DFT results

DFT-r2SCAN predicts that PtCaSi in P213 has a mean Bader charge (Ca) of 1.44 e, a mean Bader charge (Pt) of -2.38 e and a mean Bader charge (Si) of 0.93 e. DFT-r2SCAN gives Cs4NaCd3F12 in Im-3m a mean Bader charge (Cs) of 0.92 e, a mean Bader charge (Na) of 0.91 e, a mean Bader charge (Cd) of 1.54 e and a mean Bader charge (F) of -0.77 e. r²SCAN+U predicts that CrGeSbO6 in P42nm has a mean Bader charge (Cr) of 1.94 e, a mean Bader charge (Ge) of 2.58 e, a mean Bader charge (Sb) of 3.11 e and a mean Bader charge (O) of -1.27 e. DFT-r2SCAN predicts that Ba2HfO2S2 in I4/mmm has a mean Bader charge (Ba) of 1.49 e, a mean Bader charge (Hf) of 2.53 e, a mean Bader charge (O) of -1.41 e and a mean Bader charge (S) of -1.35 e. DFT-r2SCAN gives Al7Sr6O16F in I-42d a mean Bader charge (Sr) of 1.63 e, a mean Bader charge (Al) of 2.56 e, a mean Bader charge (O) of -1.68 e and a mean Bader charge (F) of -0.87 e. DFT-r2SCAN predicts that Rh3SrC in Pm-3m has a mean Bader charge (Sr) of 1.26 e, a mean Bader charge (Rh) of -0.14 e and a mean Bader charge (C) of -0.84 e. r²SCAN+U predicts that Mn2Ta2O7 in C2/m has a mean Bader charge (Mn) of 1.59 e, a mean Bader charge (Ta) of 2.92 e and a mean Bader charge (O) of -1.29 e. DFT-r2SCAN gives NbTa4S8 in P63/mmc a mean Bader charge (Ta) of 1.66 e, a mean Bader charge (Nb) of 1.65 e and a mean Bader charge (S) of -1.04 e. DFT-r2SCAN predicts that FeCrAs4 in P2/m has a mean Bader charge (Cr) of 0.92 e, a mean Bader charge (Fe) of 0.40 e and a mean Bader charge (As) of -0.33 e. DFT-r2SCAN predicts that Cs3TlS2O8 in P-3m1 has a mean Bader charge (Cs) of 0.90 e, a mean Bader charge (Tl) of 0.87 e, a mean Bader charge (S) of 4.03 e and a mean Bader charge (O) of -1.45 e. DFT-r2SCAN predicts that K2PbUO6 in Fm-3m has a mean Bader charge (K) of 0.86 e, a mean Bader charge (Pb) of 2.17 e, a mean Bader charge (U) of 2.99 e and a mean Bader charge (O) of -1.15 e. DFT-r2SCAN predicts that Mo2Ca2Si2C in C2/m has a mean Bader charge (Ca) of 1.39 e, a mean Bader charge (Mo) of 0.40 e, a mean Bader charge (Si) of -1.00 e and a mean Bader charge (C) of -1.59 e. DFT-r2SCAN gives BiO2 in I4/m a mean Bader charge (Bi) of 2.23 e and a mean Bader charge (O) of -1.11 e. DFT-r2SCAN gives ScAu2Zn2Ga2 in R-3m a mean Bader charge (Sc) of 1.54 e, a mean Bader charge (Au) of -1.32 e, a mean Bader charge (Zn) of 0.37 e and a mean Bader charge (Ga) of 0.17 e. DFT-r2SCAN predicts that Pt2LaAs2 in P4/nmm has a mean Bader charge (La) of 1.68 e, a mean Bader charge (Pt) of -0.76 e and a mean Bader charge (As) of -0.08 e. DFT-r2SCAN predicts that Mo2RuSi in Immm has a mean Bader charge (Mo) of 0.36 e, a mean Bader charge (Ru) of -0.73 e and a mean Bader charge (Si) of 0.00 e.